First-principles data

Calculations on In8TeSSe6 (space group P3m1) with r2SCAN+rVV10 yield a hole mass (harmonic mean over directions) of 0.344 m_e.
Calculations on CoPtPdNi (space group Cmmm) with DFT-PBE yield a density of states within about 0.2 eV of the Fermi level of 1.254 states/eV per atom, a spin polarisation near the Fermi level of -61.92 % and a largest spin moment on one atom of 1.947 μB.